rev-vdW-DF2//r2SCAN+rVV10 gives H2S adsorbed on amorphous SiO2 with 4.1 OH per nm² (coverage 0.69 per nm², intact) (remark: the same calculation in r2SCAN+rVV10 missed its lab check; one small patch, and a learned potential made the glass; the surface is metastable, as it has a lower form) an adsorption energy (negative if bound) of -0.50 eV. rev-vdW-DF2//r2SCAN+rVV10 gives C2H4 on Si(100)(2×1) with a single NH2 and a single H on each dimer, the NH2 groups aligned on one side of the row (coverage 0.85 per nm², intact) (remark: not checked against measurements; at best metastable, as a reacted form is lower in r2SCAN+rVV10) an adsorption energy (negative if bound) of -0.18 eV.